First-principles data

Task: estimate the DFT-PBE result for BaFe2S3 (Cmcm) (-0.75% uniaxial strain along [100]) (remark: doubtful).
Answer: density of states within about 0.4 eV of the Fermi level 0.667 states/eV per atom, energy relative to the unstrained cell 0.294 meV/atom and uniaxial stress, positive in tension -0.529 GPa

Q: What does SevenNet-l3i5 (machine-learned potential) give for ZrSi7C8 (R3m, No. 160)?
A: The energy of formation is -0.2 eV/atom.